NiAu3 in P4/mmm, (110) face, 4.1 Å slab by PBEsol+SOC => net magnetic moment 0.1 μB/atom
NbMoCo4 in P-3m1 by HSE06 (remark: doubtful) => net magnetic moment 1.4 μB/atom
Pt2Pd2Ni5 in C2/m, (100) face, 10.4 Å slab by HISS => net magnetic moment 0.7 μB/atom
Pt6Cu5Sb, thin (001)-oriented layer, ≈12-Å-thick layer with the outermost Cu substituted by Ni, indices in the ordered crystal's lattice basis by HSE06 => net magnetic moment 0.2 μB/atom
Ni in Fm-3m, (110) surface, 6.1 Å film by PBEsol => net magnetic moment 0.7 μB/atom
holmia in P-3m1 by PBEsol+SOC (remark: not the ground state) => net magnetic moment 1.6 μB/atom
TiVO4 in C2/m, (001) surface, 6.2 Å film by MVS => net magnetic moment 0.2 μB/atom
TiMnCrO6 in P312 by PBEsol+SOC (remark: not the ground state) => net magnetic moment 0.6 μB/atom
UPd2Ge2 in I4/mmm by LDA (remark: not the ground state) => net magnetic moment 0.4 μB/atom
ZrMn6AlIn5 in P-6m2 by PBEsol => net magnetic moment 1.0 μB/atom
NaCl-type gadolinium monophosphide by PBEsol+SOC => net magnetic moment 3.5 μB/atom
Tl2MnGeCl6 in R-3, (10-10) face, 8.3 Å slab by BEEF-vdW (remark: not the ground state) => net magnetic moment 0.5 μB/atom